- HgCdTe2 (100) (P-4m2) [zincblende (110)] covered by GaBO3 (10-11) (R-3c): r²SCAN+rVV10 with HSE06 band edges valence-band edge of the film above that of the substrate -4.16 eV, conduction-band edge of the film above that of the substrate 1.72 eV
- interface between Ru (0001) and LiNbO3 (11−20) (lithium niobate structure): r²SCAN+rVV10 with HSE06 band edges Ec − EF at the interface 1.28 eV
- film of crystalline W on a-Al2O3, with 2 interfacial O atoms per nm²: r2SCAN (remark: a learned potential made the glass; this method failed its lab check) gate electrode EWF 4.270 eV
- interface between Ce (001) and NbB (111) (CrB structure): r²SCAN+rVV10 work of separation 3.14 J m-2, work of adhesion (limited to the metal's work of cohesion) 2.92 J m-2, Young's contact angle 0 °, film–substrate separation 2.25 Å
- R-3c NdAlO3(11-20) on F-43m TiNiSn(110): r²SCAN+rVV10 work of separation 1.65 J m-2, shortest film–substrate distance 1.90 Å, dipole-induced potential shift at the interface -0.43 eV
- Pnma ScAlO3(001) on P-3m1 SrMg2N2(10-11): r²SCAN+rVV10 with HSE06 band edges valence-band edge of the film above that of the substrate -3.29 eV, conduction-band edge of the film above that of the substrate 0.30 eV
- GaP (110) (F-43m) covered by MoS2 (0001) (P6_3/mmc): r²SCAN+rVV10 work of separation 0.27 J m-2, shortest film–substrate distance 3.38 Å, dipole-induced potential shift at the interface 0.07 eV
- Zn0.75Cd0.25S0.5Se0.5/GaAs on GaAs(110): HSE06 with spin–orbit coupling valence-band edge of the first layer above that of the second layer -1.182 eV, calculated bandgap of the first layer 2.349 eV, calculated bandgap of the second layer 1.304 eV